Calculated properties

Compound, System, Theory, Remark, "Lowest segregation energy, referenced to a substitutional site in bulk Al3Sc (negative values favour segregation) [eV]"
"Al3Sc (L12, Cu3Au structure type), Σ5 (210)[001] symmetric tilt GB, Cl on Al site", solute coverage of one atom per 1.12 nm², RPBE, not checked against measurements, -1.27